First-principles data

[DFT-PBEsol] Sr2LaCoMnO7 in I4mm, #107, v(O)^{0} (next to 1 Co), 48-atom supercell, referenced to the pure elements: formation energy = 3.75 eV
[DFT-PBEsol] SrPd4Si4 in I4/m, (101) surface, 8.0 Å film: specific surface energy = 1.40 J m-2
[DFT-HSE06] CsGdMnSe3 in Cmcm, #63, v(Se)^{0} (next to 2 Mn), supercell of 36 atoms (remark: not the ground state; doubtful): calculated largest gap near E_F = 1.618 eV
[HISS] (100) orthorhombic LaTiO3 surface in Pnma, #62, 11.2 Å thick film: mean density of states in a window of roughly ±0.2 eV centred on E_F = 0.307 states/eV per atom
[vdW-DF-C09] Ta2NbAg6 in R-3m (remark: doubtful: it includes the strain energy of another functional's geometry): alloy formation enthalpy from the P6/mmm parent compounds NbAg2 and TaAg2 = -0.397 meV atom⁻¹
[DFT-HSE06] NaIBr3 in P-1, (001) surface, 16.1 Å film: E_vac − E_CBM = 4.59 eV
[r2SCAN+rVV10] In4P3Sb in P1, #1, v(In)^{0} (site 1 of 4), supercell of 32 atoms: total spin moment m_s of the cell = 1 μ_B, largest on-site spin moment = 0.172 μ_B
[DFT-r2SCAN] Pb2As3O6Br in P21/m, #11, Te(Br), 1 out of 4: total spin moment m_s of the cell = 1 μ_B, largest on-site spin moment = 0.659 μ_B
[DFT-HSE06] (110) Ti5Pd surface in P4/mmm, #123, 6.1 Å thick film (remark: doubtful: it includes the strain energy of another functional's geometry): specific surface energy = 1.82 J m-2
[DFT (LDA)] SrNiAgGe in P4/nmm, (100) surface, 7.9 Å film (remark: doubtful: it includes the strain energy of another functional's geometry): specific surface energy = 0.92 J m-2
[r2SCAN+rVV10] FeCo3Ni8 in P-31m, #162: total magnetic moment per atom = 1.16 Bohr magnetons per atom
[WC] Ba2LaRuO6 in P-1, #2, Na(Ba), 1 out of 6 (remark: not the ground state; doubtful: it includes the strain energy of another functional's geometry): energy of substitution = 3.94 eV
[r2SCAN+SOC] Ta13Nb3 in Amm2, #38, v(Ta)^{0} (site 2 of 7), 32-atom host supercell, Nb-rich regime (remark: doubtful: it includes the strain energy of another functional's geometry): formation energy = 2.91 eV
[DFT-PBEsol] (010) Hf2CuGe surface in P21/m, #11, 3.7 Å thick film: work function Φ = 3.86 eV
[DFT-PBEsol] LuMn6Sn6 in P6/mmm, Sb substituting for Sn (site 2 of 3), 1 in 18: energy of substitution = 0.05 eV
[DFT (LDA)] Sr2Cu2Zn in Immm, #71 (remark: doubtful: it includes the strain energy of another functional's geometry): ΔH_f = -0.07 eV per atom
[r2SCAN+SOC] (11-20) La3BiS2 surface in P-3m1, #164, 8.6 Å thick film: work function Φ = 2.75 eV
[DFT (LDA)] Pb5SSe2Te2 in I4mm, (110) surface, 8.8 Å film: E_vac − E_CBM = 4.07 eV
[DFT-PBEsol] Hf2TiAl3 in P63/mmc, #194: bulk modulus K = 120 GPa
[DFT-r2SCAN] (100) AgIn2PSe2 surface in I-4m2, #119, 4.2 Å thick film: nearest-neighbor distance averaged over all atoms = 2.509 Å, distance between the top and bottom atomic planes of the slab = 4.120 Å, minimum distance between any two atoms = 2.452 Å
[HISS] (11-20) Cr2TaNbC4 surface in R-3m, #166, 7.7 Å thick film: calculated energy band gap = 0.00 eV
[DFT-r2SCAN] Ga3NPAs in P3m1, #156, v(P)^{0} (site 1 of 2), 48-atom supercell, referenced to the pure elements (remark: doubtful): formation energy = 3.24 eV
[MACE-MPA-0 (machine-learned potential)] LaSc2In3 in P4/mmm, #123: lowest Γ-point phonon frequency excluding acoustic modes (imaginary reported as negative) = 65.12 cm^-1
[vdW-DF3-opt1] W3CrCN3 in P3m1, #156: mean density of states in a window of roughly ±0.4 eV centred on E_F = 0.524 states/eV per atom